compound; symmetry; case; theory; remark; result
SiO2(101) surface (α-cristobalite) bearing 4.9 OH/nm² as single silanols; -; "reaction O-HfCl(OH)2* + H2O → O-Hf(OH)3* + HCl (co-reactant's ligand exchange; following O-H* + HfCl4 → O-HfCl3* + HCl and then O-HfCl3* + H2O → O-HfCl2(OH)* + HCl and then O-HfCl2(OH)* + H2O → O-HfCl(OH)2* + HCl; the grafted Hf is bonded to one O and one OH of the surface), in-plane supercell area 1.63 nm²"; r2SCAN+rVV10; the saddle may be that of another motion; "H-Cl distance at the transition state (a bond that the reaction forms) 1.34 Å; Hf-O distance at the transition state (a bond that the reaction forms) 1.98 Å; O-H distance at the transition state (a bond that the reaction breaks) 1.60 Å; Hf-Cl distance at the transition state (a bond that the reaction breaks) 3.66 Å; lower bound on the transition state's imaginary frequency 27 cm-1"
amorphous oxide with a metal composition of In:Ga:Zn = 1:2:1; -; Ga atom (bonded to 4 O at 1.79 to 1.90 Å), pristine, quenched model 3; r2SCAN with semicore states; "such values missed their lab check; a learned potential made the glass; the sign means little, as η is near 1"; quadrupole coupling C_Q of ⁷¹Ga -32.7 MHz
amorphous GaZnO_x (Ga/Zn = 1/1); -; "Zn atom (neighbours O at 1.87, 1.89 and 2.02 Å; H at 1.90 Å; nearest metal Zn at 2.74 Å; 1.9 Å from the defect) at interstitial H (charge 0; as H on metal; nearest metals Zn at 1.8 Å, Zn at 1.9 Å, Zn at 2.2 Å, Zn at 2.6 Å and Zn at 2.8 Å)"; HSE06 on r2SCAN geometries; "a learned potential made the glass; the structure isn't a minimum in HSE06; this form is never the stable one in HSE06"; "net s spin on the atom (in its PAW sphere) -0.010 electrons; net p spin on the atom (in its PAW sphere) 0.008 electrons; net d spin on the atom (in its PAW sphere) 0.039 electrons"
titanium disilicide; Fddd; Ag diffusing by the vacancy mechanism, substitutional on the Si site, paired with V_Si, lattice parameters a < b < c; r2SCAN meta-GGA; -; "Bader charge of Ag (at the transition state) -0.58 e; magnetic moment of Ag (at the transition state) 0.0 μB; relaxation volume (at the transition state) 10.2 Å³; shortest Ag-Si distance (at the transition state) 2.56 Å; shortest Ag-Ti distance (at the transition state) 2.66 Å"
amorphous oxide with a metal composition of In:Ga:Zn = 10:1:1; -; "O vacancy (charge +1; the missing O was bonded to 3 In and 1 Ga; nearest metals Ga at 1.9 Å, In at 2.3 Å, In at 2.5 Å, In at 2.8 Å and In at 3.5 Å)"; HSE06 hybrid DFT; "not checked against measurements; a learned potential made the glass"; energy relative to the mean of the two neighbouring charge states (positive if this form is never stable) 1.02 eV
O⁻ formation from gas-phase RuO2H2⁻ by neutral loss of Ru(O)H2; -; -; ωB97M-V//ωB97X-D3(BJ); "not checked against measurements; unsure, as CCSD(T) disagrees"; dissociation energy at 0 K 5.78 eV
Mn substituting for Cu at the (101)[010] symmetric tilt grain boundary in θ-CuAl2; -; 4.34 at/nm² of solute; PBEsol + Landauer transport; "the same calculation in r2SCAN missed its lab check on pure metals' clean boundaries; a lower structure of the clean boundary exists; the solute hardly binds there; the solute's site lies off the boundary plane; the functionals differ widely on the added resistance; what a magnetic solute adds depends strongly on the functional; the functionals differ on the solute's moment; may not be converged"; "specific resistance of one spin channel alone (spin up) 2.08 fΩ m²; specific resistance of one spin channel alone (spin down) 2.88 fΩ m²"
BH3/Ge(100)-p(2×2), clean surface with buckled dimers; -; molecular adsorbate, areal density 0.78 nm⁻²; HSE06-D3//r2SCAN+rVV10; the same calculation in r2SCAN+rVV10 missed its lab check; adsorption energy (against half a free B2H6 molecule) -0.37 eV
bare W(110); -; reaction GeH4 → GeH3* + H* (dissociative adsorption), 1.13 nm² cell; r2SCAN+rVV10; other bonds change too; zero-point correction to the reaction energy (from the separated reactants to the product) -0.04 eV
the aqueous oxidation of the Ge-Si bond of Ge(OH)3-SiH3 (a cluster model of SiGe) by peracetic acid; -; 3 further explicit waters, etchant at 1 mol/L, multistep oxidation; PBE0-D3(BJ)/SMD//B3LYP-D4; "this method missed its lab check; ωB97M-V's barriers for Ge and SiGe are far above those from measured etch rates"; "Gibbs energy barrier at 25 °C (largest rise from the reactants or any minimum reached first) 70.7 kJ/mol; log10 of the Eyring rate per bond in s⁻¹ (25 °C, 1 mol/L of etchant) 0.4"
a-In2O3; -; In atom (bonded to 5 O at 2.08 to 2.24 Å), pristine, quenched model 4; r2SCAN with semicore states; "such values missed their lab check, which had only other elements; a learned potential made the glass; the sign means little, as η is near 1"; quadrupole coupling C_Q of ¹¹⁵In 136 MHz
gas-phase reaction TaMe2 → TaMe + Me; -; -; PBE0-D3(BJ); a ground state's spin is unsure; "bond dissociation enthalpy at 298 K 306.2 kJ/mol; reaction entropy at 298 K and 1 bar 135 J/(mol K)"
hydrogen-terminated Si(001) 2×1 surface; -; "band of the Si-B stretch of BH2 bonded to two Si (mixed with the motion of the slab's own bonds; the lower in wavenumber of 2 such; one mode per cell) at the reacting site after the step BH3(g) + H* → BH2* + H2(g) (at a surface Si atom), 2.4 nm² per periodic cell"; DFT (PBEsol); "not checked against measurements; the product may have lower forms; rough, from few k-points"; infrared intensity (per cell, summed over both in-plane directions) 27 km/mol
ceria (CeO2); Fm-3m; interstitial W; HSE06 hybrid DFT; this charge state isn't settled; "distance from the W atom to its nearest neighbour, O (charge +6) 1.82 Å; distance from the W atom to its nearest neighbour, O (charge +4) 2.12 Å; distance from the W atom to its nearest neighbour, O (charge +3) 2.16 Å; distance from the W atom to its nearest neighbour, O (charge +2) 2.19 Å"
gaseous bis(pentamethylcyclopentadienyl)strontium (Sr(C5Me5)2); -; Sr atom (bonded to 10 C), isolated-molecule calculation; HSE06 ΔSCF on r2SCAN+rVV10 geometries; "its lab check passed, but lacked some of these elements; its calibration, in a metal, may not carry over"; core-level Sr 3d5/2 binding energy (from the vacuum level, calibrated to one measured line) 138.78 eV
clean (110) surface of molybdenum; -; "reaction Mo(CO)6 → Mo(CO)5* + CO* at a full inhibitor layer of methanesulfonic acid (bound by MeSO3H → CH3SO3* + ½ H2; 5.9 per nm²), less one molecule per cell,, 1.54 nm² surface unit cell, gas-phase pressure of 10 Pa"; transition-state theory on r2SCAN+rVV10; "not checked against measurements; an unconfirmed saddle; the reference layer relaxed to a lower form; with estimated vibrations"; "log10 of the prefactor of the reaction from the adsorbed state in s⁻¹ (250 °C) 9.0; log10 of the rate constant of the reaction from the adsorbed state in s⁻¹ (250 °C) -0.3"
Rh(111) with adsorbed N(CH3)3; -; -; detailed balance with unit sticking on rev-vdW-DF2; this method missed its lab check on binding energies; "log10 of the desorption rate constant in s⁻¹ (200 °C) 3.6; log10 of the desorption rate constant in s⁻¹ (300 °C) 5.9; log10 of the desorption rate constant in s⁻¹ (400 °C) 7.5"
free pair of neutral cadmium and osmium atoms; -; lowest electronic state found, unrestricted calculation; scalar-relativistic r2SCAN; spin-contaminated, so the true ground state's may differ; "net number of unpaired spins (0.5 Å apart) 0.00; net number of unpaired spins (0.6 Å apart) 0.00; net number of unpaired spins (1.5 Å apart) 0.00"
layered hexagonal Al0.83Sc0.17N doped with 8.33 cat% Gd, held flat; -; unstressed, disorder represented by a single Al36Sc8Gd4N48 quasirandom cell; DFT (PBEsol); not checked against measurements; "lattice constant a 3.428 Å; lattice constant c 4.324 Å"
gas-phase dissociative electron attachment e⁻ + MoCpMe → MoMe + Cp⁻; -; -; ωB97M-V//ωB97X-D3(BJ); not checked against measurements; thermochemical threshold energy at 0 K 1.55 eV
AlN(0001) with 0.75 ML NH2 + 0.25 ML NH3 on the surface Al atoms; -; reaction N-H* + Hf(OiPr)4 → N-Hf(OiPr)3* + iPrOH (Hf(OiPr)4 = tetraisopropoxohafnium), in-plane cell area 1.00 nm²; r2SCAN+rVV10; "crowded by its periodic images; the polar slab has an unscreened field"; "H-O distance at the transition state (a bond that the reaction forms) 1.01 Å; Hf-N distance at the transition state (a bond that the reaction forms) 2.84 Å; N-H distance at the transition state (a bond that the reaction breaks) 1.60 Å; Hf-O distance at the transition state (a bond that the reaction breaks) 2.30 Å; lower bound on the transition state's imaginary frequency 45 cm-1; zero-point correction to the transition-state energy (relative to the separated reactants) 0.02 eV"
amorphous oxide with a metal composition of In:Ga:Zn = 4:1:1; -; "Zn atom (bonded to 5 O; to 4 O without the defect; 2.66 Å from the defect) at interstitial H (charge -1; as a hydroxyl; nearest metals Ga at 2.3 Å, In at 2.4 Å, In at 2.6 Å, Zn at 2.7 Å and In at 2.7 Å)"; r2SCAN meta-GGA; "not checked against measurements; a learned potential made the glass; metals trap two of the electrons, and in HSE06 such forms are almost never as stable as charge +1; without the cell's charged background, about 0.2 eV higher per unit of positive charge; with the core hole its sign may differ"; "initial-state Zn 1s binding-energy shift (relative to its element's mean in the defect-free film) -0.39 eV; initial-state Zn 1s binding-energy shift (relative to the same atom without the defect) -0.29 eV"
MoSe2 (4 layers, AbA CaC AbA BcB polytype); -; stacking notation starts at the bottom, capitals mark anions; r2SCAN+rVV10; not checked against measurements; "mean electrostatic potential at layer 2's atoms minus layer 1's (from the bottom) 53.8 mV; electron transfer upward from layer 1 to layer 2 -1.58 ×10¹² cm⁻²; mean electrostatic potential at layer 3's atoms minus layer 2's (from the bottom) -48.1 mV; electron transfer upward from layer 2 to layer 3 1.53 ×10¹² cm⁻²; mean electrostatic potential at layer 4's atoms minus layer 3's (from the bottom) -55.4 mV; electron transfer upward from layer 3 to layer 4 1.56 ×10¹² cm⁻²"
MoSi2(110) surface step MoOCl2(a) → MoCl2(a) + O(a) (tetragonal phase, Mo/Si-terminated); -; -; rev-vdW-DF2; this method missed its lab check; activation barrier from the adsorbed reactant 0.79 eV